We ran r2SCAN meta-GGA on Sr2CaSnS4 in P2/m and found that its density is 3.70 g/cm³, its energy above competing phases is 58 meV/atom and its cohesive energy is 4.51 eV/atom. We ran HSE06 hybrid DFT on CaCuO2 in P4/mmm and found that its calculated least direct gap is 3.07 eV.